DFT results

formula	space group	case	functional	calculated electronic band gap [eV]	lab value
Ni₃Co₃RuFe	P-4m2	-2% [100] uniaxial strain	GGA-PBE	0.00	-
Al₆NbTi	Cmmm	-	AM05	0.00	-
AlGa₃N₄	P-43m	-0.5% [111] uniaxial strain	GGA-PBE	2.15	Al0.25Ga0.75N (alloy, amorphous): optical gap 4.1 eV (film, from transmission cutoff near 300 nm, UV-visible transmission)
Ti₂ZrSi₂Ge	Cmmm	-	rSCAN	0.00	-
GaInS₂	-	ultrathin sheet, -2% equibiaxial in-plane strain	HSEsol	3.08	-
MgInAlO4	Imma	-1% uniaxial strain along [001]	BLYP	2.37	-
Zr3O	P6322	+0.5% biaxial strain in the (10-10) plane	GGA-PBEsol	0.00	-
In₂Si₂O₇	C2/m	+1.2% [100] uniaxial strain	PBE+D3	2.60	-
AlGaMgO₄	Imma	-0.8% [100] uniaxial strain	PBE+D4	3.96	-
LaYO3	P3m1	+2.25% biaxial strain in the (10-10) plane, other dimensions held	HSE06@PBE	5.78	-
ZrAl₂MgO₆	R32	-	GGA-PBE	3.74	-
cubic TiBaO₃	Pm-3m	-	r²SCAN	2.31	band gap 3.41 eV (thermal gap from high-temperature equilibrium conductivity (above 600 C), conductivity minimum vs PO2)
TaAlSr₂O₆	P4/mmm	(001) plane strained biaxially by +1.5%	HSE06@PBE	2.95	-
Na₄SeSO₈	F222	-	HSE06+D3(BJ)	5.92	-
AlScY₂O₆	P-6m2	-	B3LYP	5.14	-
GaAl₂In₂N₅	C2	-	GGA-PBE	1.41	-